Calculated properties

| Compound | Symmetry | Case | Functional | Remark | Result |
|---|---|---|---|---|---|
| magnesium zinc oxide (MgZn<sub>3</sub>O<sub>4</sub>) | I222 | Cl dopant on an O site (Cl<sub>O</sub>), -1.5% biaxial strain in the (100) plane, 1/16 doping | PBE | - | cell length a 4.545 Å; b 4.879 Å; cell parameter along the c axis 9.087 Å; mean dopant–neighbour distance over the 4 closest atoms 2.397 Å; relative variation of the volume per atom 3.529 % |
| vanadium hafnium silicide (V<sub>2</sub>HfSi) | Fm-3m | (110) surface plane, 4.3 Å thick film | PBE | doubtful | work function φ 3.70 eV |
| hafnium titanium selenide (Hf<sub>2</sub>TiSe<sub>6</sub>) | C2/m | In dopant on a Hf site (In<sub>Hf</sub>), 25% In-doped | LDA | - | electronic DOS in a window of about ±0.4 eV centered on the Fermi energy 0.261 states/eV per atom |
| NaLiSiH<sub>6</sub> (110) | F-43m | 5.0 Å thick film | PBE+D3(BJ) | - | electron affinity 2.69 eV |